SnSSe, nanosheet by DFT (LDA) => a 3.690 Å, geometric thickness (center to center of the outermost atoms) 3.042 Å
Mo4SSe3Te4 [#156], iron replacing molybdenum (next to 6 Te), 1 in every 16 substituted by r²SCAN+rVV10 => a 3.400 Å, c-axis lattice parameter 27.05 Å, ⟨dNN⟩ (dopant site, 6-fold coordination) 2.650 Å, per-atom volume change ΔV/V0 -0.201 %
ZrTiSi4 [#22] by DFT (r2SCAN) => a 4.951 Å, length of lattice vector b 8.481 Å, c-axis lattice parameter 8.776 Å
Ta4SeS [#99], tellurium replacing sulfur, 1 in every 4 substituted by DFT-PBEsol => a 3.341 Å, c-axis lattice parameter 10.02 Å, ⟨dNN⟩ (dopant site, 5-fold coordination) 2.901 Å, per-atom volume change ΔV/V0 7.187 %
WMoSe2Te2 [#187] by rev-vdW-DF2 => a 3.418 Å, c-axis lattice parameter 13.55 Å
Co2GaAs [P21] by DFT-PBE => a 4.638 Å, length of lattice vector b 4.623 Å, c-axis lattice parameter 4.711 Å, density 8.641 g/cc, average nearest-neighbor distance ⟨dNN⟩ 2.345 Å, β (conventional cell) 92.86 °
B2 SiRu by DFT-PBEsol => a 2.910 Å [observed: a = 2.9 Å (α, CsCl type)]
Hf3CN2 [#10] by DFT-PBEsol => a 5.551 Å, length of lattice vector b 3.206 Å, c-axis lattice parameter 7.839 Å